Formula & Symmetry & System & Method & Remark & Result \\
\hline
transition state of the gas-phase ligand exchange Pt(CH2CHCH2)2 + SiH3N(CH3)2 → Pt(CH2CHCH2)(N(CH3)2) + SiH3CH2CHCH2 & - & singlet path, step 2 of 2 & ωB97X-D3(BJ) & - & Si-C distance (bond that the reaction forms) 1.89 Å; Si-C Mayer bond order (bond that the reaction forms) 1.02 \\
amorphous In-Zn-O with In:Zn = 2:1 & - & O atom (bonded to 3 In and 1 Zn; to 1 In and 2 Zn without the defect; 2.68 Å from the defect) at an O vacancy with one H 3.7 Å away (charge -1; as H on metal; the missing O was bonded to 1 In and 2 Zn; the metals nearest to the vacant site are Zn at 1.7 Å, In at 1.8 Å, Zn at 1.8 Å, Zn at 3.0 Å and In at 3.4 Å) & r2SCAN & such values missed their lab check; a learned potential made the glass; it may ionize in a larger cell; metals trap two of the electrons, and in HSE06 such forms are almost never as stable as charge +1; the sign means little, as η is near 1 & quadrupole coupling C_Q of ¹⁷O 1.98 MHz; field-gradient asymmetry η 0.93 \\
zinc blende AlAs & F-43m & chromium-for-aluminum substitution ($\mathrm{Cr_{Al}}$), charge -1, 4 unpaired electrons, no free-carrier scattering, 1e20 defects/cm³ & r2SCAN + T-matrix and Boltzmann transport & this method missed its lab check on dopants that give free carriers; the defect's scattering is probably a little low; leaves out scattering by the defect's spin or reorientation & mean phonon-defect scattering rate from the force-constant change alone (0.5 THz) 0.40 ns⁻¹; mean phonon-defect scattering rate from the force-constant change alone (1 THz) 14 ns⁻¹; mean phonon-defect scattering rate from the force-constant change alone (1.5 THz) 200 ns⁻¹; mean phonon-defect scattering rate from the force-constant change alone (2 THz) 180 ns⁻¹; mean phonon-defect scattering rate from the force-constant change alone (3 THz) 80 ns⁻¹; mean phonon-defect scattering rate from the force-constant change alone (4 THz) 66 ns⁻¹ \\
amorphous Ga-Zn oxide (Ga:Zn = 5:1) & - & Zn atom (bonded to 4 O; to 5 O without the defect; 3.46 Å from the defect) at an O vacancy (charge 0; the missing O was bonded to 3 Ga; nearest metals Ga at 1.5 Å, Ga at 1.7 Å, Ga at 2.9 Å, Ga at 3.0 Å and Zn at 3.5 Å) & LAK on r2SCAN geometries & such values missed their lab check; a learned potential made the glass & quadrupole coupling C_Q of ⁶⁷Zn 40.8 MHz \\
W & Im-3m & ordered alloy with Cr substituting for 1 of 16 W atoms, neutral W15Cr cell of symmetry Pm-3m, in tension along [100], other stresses relaxed & RPBE & - & true tensile stress (at 15% tensile strain) 26.5 GPa; true tensile stress (at 17.5% tensile strain) 25.6 GPa \\
Sb-doped layered hexagonal AlN (8.33% of cation sites, layers held flat) & - & stress-free, one quasi-random Al44Sb4N48 cell & LDA & not checked against measurements & energy relative to the wurtzite phase 260.0 meV per formula unit \\
Rh(111)/Si-terminated 3C-SiC(111) coincidence interface containing Ru & - & one solute atom per 0.75 nm², matched at 4:3 surface cells, rotated by 30°, SiC strained by 0.7% and 0.7% & r2SCAN & this method missed its lab check; an idealized interface, with no sites tried inside the SiC; the conductor would break within itself first; includes a transfer of charge that parted faces wouldn't have & Rice-Wang change in the work of separation per solute atom (negative if embrittling) (solute on the SiC fracture surface) 0.09 eV; change in the work of separation per area (solute on the SiC fracture surface) 0.02 J/m² \\
a-InGaZnO$_4$ at a low density of 5.53 g/cm³ & - & O atom (bonded to 3 In; 2.63 Å from the defect) at an O vacancy with one H 2.7 Å away (charge -1; as H on metal; the missing O was bonded to 2 In and 1 Zn; the metals nearest to the vacant site are Zn at 1.7 Å, In at 1.7 Å, In at 2.3 Å, Zn at 3.2 Å and In at 3.3 Å) & r2SCAN & not checked against measurements; a learned potential made the glass; metals trap two of the electrons, and in HSE06 such forms are almost never as stable as charge +1; without the cell's charged background, about 0.2 eV higher per unit of positive charge; with the core hole its sign may differ & initial-state O 1s binding-energy shift (relative to its element's mean in the defect-free film) -0.23 eV; initial-state O 1s binding-energy shift (relative to the same atom without the defect) 0.07 eV \\
bixbyite In2O3 & Ia-3 & Zn on In's site, on the In site with 6 O neighbours at a mean 2.19 Å, net spin 2 μB at charge +1 and 1 μB at charge 0 & HSE06 & the same atoms are lower as another defect & mass-weighted displacement ΔQ between the charge states (+1/0) 3.14 amu^½ Å; largest displacement of an atom between the charge states (+1/0) 0.27 Å \\
isolated slab with 6 metal-atom layers built from bulk P21/c ZrO$_2$ in the (001) orientation & - & 2×1 cell, bare, doped with 1 Nb for Zr and 1 N for O per 54 Å² cell, dopants in the second cation layer & r2SCAN+rVV10 & not checked against measurements & mean effective coordination number of Nb 4.7; mean bond length of Nb 1.954 Å; mean Bader charge of Nb 2.71 e; mean number of cations bound to N 3; mean bond length of N 2.080 Å; mean Bader charge of N -1.54 e \\
β-Si3N4(0001) with 6.0 F and 6.0 NH per nm², after adsorbing 5.3 HF per nm² & - & removal of one surface atom as NH3(g), 1.50 nm² cell & HSE06//r2SCAN+rVV10 & not checked against measurements; a rebuilt layer, which a real surface needn't reach; an upper bound & removal energy (at the easiest site found, with any ligands taken from the surface) 0.60 eV \\
amorphous In-Ga-Zn oxide (In:Ga:Zn = 5:1:3) & - & O atom (bonded to 2 In and 2 Zn; 3.72 Å from the defect) at an O vacancy (charge +2; the missing O was bonded to 2 In and 2 Zn; nearest metals Zn at 1.8 Å, Zn at 2.0 Å, In at 2.4 Å, In at 2.4 Å and Ga at 3.1 Å) & LAK on r2SCAN geometries & such values missed their lab check; a learned potential made the glass; includes a lasting rearrangement of the glass & quadrupole coupling C_Q of ¹⁷O -1.84 MHz \\
clean (010) facet of α-MoO$_3$ & - & ligand transfer O* + GeF4 → O-GeF3* + F*, which hands F to a top Mo atom (originally bonded to 6 O), 1.29 nm² cell & r2SCAN+rVV10 & not checked against measurements; the slab may be too thin & activation barrier (from the adsorbed state) 0.73 eV; transition-state energy (relative to the separated reactants) 0.31 eV; reverse barrier 0.13 eV; overall barrier (largest rise from any state to a later one) 0.73 eV \\
beta-Ga2O3 & C2/m & F on O's site next to Li on Ga's site, charge 0, spin 1/2, on the Ga site with 4 O at a mean 1.84 Å and the O site with 3 Ga at a mean 1.91 Å, about C1 symmetry, nucleus: Ga with 4 O at 1.82 to 1.89 Å, 1.89 Å from the atom with the most spin & HSE06 & the sign means little, as η is near 1 & quadrupole coupling eQVzz/h of ⁶⁹Ga -23.9 MHz; field-gradient asymmetry η 0.90 \\
[Hf(C$_4$H$_3$O$_6$)(H$_2$O)$_5$]⁺(aq) & - & dodecahedral, singlet, ligand bound by 1 alcohol O and 2 carboxyl O, protonated at alcohol O; ligand, in any protonation state: L-tartrate & ωB97M-V/SMD//B3LYP-D4 with 12 explicit outer waters & - & total intrinsic atomic orbital charge on the outer waters 0.47 e \\
PtAl2 & Fm-3m & Ta migration by the vacancy mechanism, on Al's site, paired with a vacancy of Al & optB86b-vdW on r2SCAN geometries & not checked against measurements & solute-vacancy binding energy (positive if they attract) 0.12 eV \\
V_O in a-In-W-O (In:W = 14:1) & - & mean over sites & HISS & a learned potential made the glass; not checked against measurements; single trapped electrons weren't searched, and may be lower in hybrids; some of its traps are shallow in r2SCAN, and may ionise in a larger cell; leaves out sites that trap nothing; at some sites another trap is over 1 eV lower & transition level below conduction band (+2/0) -0.32 eV; transition level below conduction band (+2/0, after any downhill hop at each charge) -0.45 eV; transition level below conduction band (+2/0, with both charges kept at one site) 0.08 eV \\
2-electron reduction of aqueous [PtCl(OH)$_4$(H$_2$O)]⁻ to [PtCl(OH)$_2$(H$_2$O)]⁻ with uptake of 2 H⁺ and loss of 2 H$_2$O & - & - & ωB97M-V/SMD//B3LYP-D4 with 12 explicit outer waters plus a DLPNO-CCSD(T) correction found without them & the method's mean absolute error on like measurements is 0.08 V & standard reduction potential vs SHE 0.96 V \\
otherwise unpassivated InAs(110) surface & - & reaction AsH2* + H* → AsH* + H2(g) (elimination from an adsorbed fragment; the group's H leaves with the other site's H, and its As atom bonds to that site) at two bonded surface atoms (In-AsH2 and As-H), 1.57 nm² cell & HSE06-D3(BJ)//r2SCAN+rVV10 & not checked against measurements; the surface rearranged as it relaxed & reaction energy (to the separated products) 0.69 eV; reaction energy (to the adsorbed products, before desorption) 0.59 eV; desorption energy of the gaseous product 0.10 eV \\
C diffusion along the [1-100] symmetric tilt boundary with a (11-24) boundary plane in hcp Ru & - & - & r2SCAN & this method missed its lab check & activation energy including any defect formation (along [1-100]) 1.67 eV; activation energy including any defect formation (along [22-4-3]) 1.35 eV; activation energy in the easiest direction minus the bulk's -0.11 eV; activation energy in the easiest direction minus the bulk's, plus the segregation energy -1.53 eV \\
Cl-for-O substitution in amorphous In-Zn oxide with 1 In to every 2 Zn & - & - & HSE06 (relaxed in HSE06) & a learned potential made the glass; not checked against measurements; a lower hop is often missed; one hop doesn't show how mobile it is & standard deviation over sites of the lowest single-hop barrier (charge +1, Cl moves to another place) 0.74 eV \\
NO adlayer on the Ir(100) surface & - & 1.19 nm² cell & rev-vdW-DF2 & - & mean adsorption energy per adsorbate (negative if bound) (11.8 per nm²) -2.39 eV; mean adsorption energy per adsorbate (negative if bound) (13.4 per nm²) -2.29 eV \\
precursor complex in the gas-phase ligand metathesis of SiBr(CH$_3$)$_3$ with Al(CH$_3$)$_3$ giving Si(CH$_3$)$_4$ and Al(CH$_3$)$_2$Br & - & singlet & ωB97M-V//ωB97X-D3(BJ) & not checked against measurements & enthalpy at 298 K relative to the separated reactants -35.7 kJ/mol \\
the reaction SiH3CH3* → SiH2CH3* + H* on Si-terminated NbSi2(10-12) precovered with 7.8 CH3 per nm² & - & 1.53 nm² cell & r2SCAN+rVV10//rev-vdW-DF2 & the same calculation in rev-vdW-DF2 missed its lab check on clean surfaces' barriers; the barrier may be far too high, as the path may not begin at the reactant's lowest pose; the surface itself rearranges; the layer rearranges into a higher form than its reference, and a lower one may exist; may include a further rebuilding of the surface; it binds differently on the clean surface & energy of the transition state less that on the clean surface, both relative to the gas 0.90 eV \\